Calculated properties

| Crystal | Symmetry | Functional | Remark | Enthalpy of mixing ΔH_mix from the C2/c end members VPdAu and VPdAg [meV atom⁻¹] |
|---|---|---|---|---|
| V4Pd4Ag3Au | C2 | WC | doubtful: it includes the strain energy of another functional's geometry | -3.424 |